Calculated properties

* Co3Fe3Ni2 (R-3m): MACE-MPA-0 (machine-learned potential) C44 39.74 GPa, ν (Hill average) 0.373
* BaCaZn (I4mm): PET-OMAD-S (machine-learned potential) C44 12.81 GPa, ν (Hill average) 0.217, longitudinal sound velocity vl (polycrystalline) 3.060 km s⁻¹, transverse wave speed cT in a polycrystalline solid 1.839 km s⁻¹, θD^el 186.4 K
* lanthanum scandate (R-3): HSE C44 50.73 GPa, ν (Hill average) 0.337, longitudinal sound velocity vl (polycrystalline) 6.206 km s⁻¹, transverse wave speed cT in a polycrystalline solid 3.075 km s⁻¹, θD^el 423.2 K
* Fe2Ni3Cu (P4/mmm): EAM (force field) C44 102.1 GPa, ν (Hill average) 0.311, longitudinal sound velocity vl (polycrystalline) 5.062 km s⁻¹, transverse wave speed cT in a polycrystalline solid 2.649 km s⁻¹, θD^el 392.5 K
* Cl6Cs2CuMn (I4/mmm): SevenNet-0 (machine-learned potential) C44 9.38 GPa, ν (Hill average) 0.263, longitudinal sound velocity vl (polycrystalline) 2.816 km s⁻¹, transverse wave speed cT in a polycrystalline solid 1.596 km s⁻¹, θD^el 172.8 K
* rutile titanium dioxide (P42/mnm): vdW-DF-cx C44 121.3 GPa, ν (Hill average) 0.314, longitudinal sound velocity vl (polycrystalline) 9.173 km s⁻¹, transverse wave speed cT in a polycrystalline solid 4.773 km s⁻¹, θD^el 727.6 K [observed: C44 = 125 GPa (rutile, single crystal, 293 K), Poisson's ratio = 0.278 (rutile), longitudinal speed of sound = 9.26 km/s (rutile, polycrystal, Hill average from single-crystal data), transverse speed of sound = 5.14 km/s (rutile, polycrystal, Hill average from single-crystal data), Debye temperature = 760 K (rutile)]
* BrCsF (I4/mmm): HSE C44 4.28 GPa, ν (Hill average) 0.326, longitudinal sound velocity vl (polycrystalline) 2.527 km s⁻¹, transverse wave speed cT in a polycrystalline solid 1.283 km s⁻¹, θD^el 135.2 K
* CN2Ti3 (P4/nmm): MACE-MPA-0 (machine-learned potential) C44 160.4 GPa, ν (Hill average) 0.215, longitudinal sound velocity vl (polycrystalline) 9.928 km s⁻¹, transverse wave speed cT in a polycrystalline solid 5.983 km s⁻¹, θD^el 920.5 K
* Ni5Pt3 (R3m): MEAM (force field) C44 67.28 GPa, ν (Hill average) 0.346, longitudinal sound velocity vl (polycrystalline) 4.763 km s⁻¹, transverse wave speed cT in a polycrystalline solid 2.309 km s⁻¹, θD^el 330.4 K
* Ru2W (I41/amd): MACE-MPA-0 (machine-learned potential) C44 132.9 GPa, ν (Hill average) 0.314, longitudinal sound velocity vl (polycrystalline) 5.831 km s⁻¹, transverse wave speed cT in a polycrystalline solid 3.034 km s⁻¹, θD^el 412.3 K
* HfIrSb (P-42m): PET-OMat-S (machine-learned potential) C44 63.39 GPa, ν (Hill average) 0.310, longitudinal sound velocity vl (polycrystalline) 4.249 km s⁻¹, transverse wave speed cT in a polycrystalline solid 2.227 km s⁻¹, θD^el 265.9 K
* AlHRbSb (R3m): MACE-MPA-0 (machine-learned potential) C44 13.67 GPa, ν (Hill average) 0.266, longitudinal sound velocity vl (polycrystalline) 3.647 km s⁻¹, transverse wave speed cT in a polycrystalline solid 2.060 km s⁻¹, θD^el 226.5 K
* Ca3N3Si (R-3): PET-OMAD-S (machine-learned potential) C44 101.0 GPa, maximum zone-centre vibrational frequency of the computational cell 702.7 1/cm, ν (Hill average) 0.204, longitudinal sound velocity vl (polycrystalline) 8.027 km s⁻¹, transverse wave speed cT in a polycrystalline solid 4.896 km s⁻¹, θD^el 651.1 K
* Hf3ZrRh2 (P4/mmm): PET-OMAD-S (machine-learned potential) C44 62.68 GPa, ν (Hill average) 0.342, longitudinal sound velocity vl (polycrystalline) 3.980 km s⁻¹, transverse wave speed cT in a polycrystalline solid 1.949 km s⁻¹, θD^el 246.8 K
* Br4Sb4SeTe3 (P3m1): rVV10 C44 13.37 GPa, maximum zone-centre vibrational frequency of the computational cell 184.2 1/cm, energy relative to the composition-weighted average of SbTeBr and SbSeBr in their P3m1 forms 3.139 meV/atom, ν (Hill average) 0.277
* AgIrO6Pt2 (R3): r²SCAN C44 30.14 GPa, ν (Hill average) 0.403, longitudinal sound velocity vl (polycrystalline) 4.476 km s⁻¹, transverse wave speed cT in a polycrystalline solid 1.805 km s⁻¹, θD^el 267.6 K
* TaMo8 (I4/mmm): EAM (force field) C44 110.6 GPa, maximum zone-centre vibrational frequency of the computational cell 252.2 1/cm, ν (Hill average) 0.302, longitudinal sound velocity vl (polycrystalline) 6.091 km s⁻¹, transverse wave speed cT in a polycrystalline solid 3.243 km s⁻¹, θD^el 429.6 K
* BaGeNi2 (P63/mmc): PET-OMat-S (machine-learned potential) C44 13.83 GPa, ν (Hill average) 0.315, longitudinal sound velocity vl (polycrystalline) 3.924 km s⁻¹, transverse wave speed cT in a polycrystalline solid 2.041 km s⁻¹, θD^el 246.9 K
* CuMg4Pt (I422): PET-OMat-S (machine-learned potential) C44 31.91 GPa, ν (Hill average) 0.317
* Cd2HgPbSe4 (I-42m): MACE-MPA-0 (machine-learned potential) C44 5.93 GPa, maximum zone-centre vibrational frequency of the computational cell 144.2 1/cm, energy relative to the composition-weighted average of PbCd3Se4 and PbHg3Se4 in their I-42m forms 0.643 meV/atom, ν (Hill average) 0.420, longitudinal sound velocity vl (polycrystalline) 2.657 km s⁻¹, transverse wave speed cT in a polycrystalline solid 0.988 km s⁻¹
* YGa3Al2 (P-3m1): MACE-MPA-0 (machine-learned potential) C44 26.51 GPa, ν (Hill average) 0.359, longitudinal sound velocity vl (polycrystalline) 4.517 km s⁻¹, transverse wave speed cT in a polycrystalline solid 2.121 km s⁻¹, θD^el 265.8 K
* BaMgBiF (P4/nmm): PET-MAD-S 1.6 (machine-learned potential) C44 24.79 GPa, ν (Hill average) 0.256, longitudinal sound velocity vl (polycrystalline) 3.322 km s⁻¹, transverse wave speed cT in a polycrystalline solid 1.904 km s⁻¹, θD^el 210.0 K
* Ir5TaW4 (P4/mmm): PET-OMat-S (machine-learned potential) C44 189.8 GPa, ν (Hill average) 0.275, longitudinal sound velocity vl (polycrystalline) 5.103 km s⁻¹, transverse wave speed cT in a polycrystalline solid 2.842 km s⁻¹, θD^el 379.0 K
* Cr5Al (P4/mmm): MACE-MPA-0 (machine-learned potential) C44 89.32 GPa, ν (Hill average) 0.249, longitudinal sound velocity vl (polycrystalline) 6.926 km s⁻¹, transverse wave speed cT in a polycrystalline solid 4.003 km s⁻¹, θD^el 573.5 K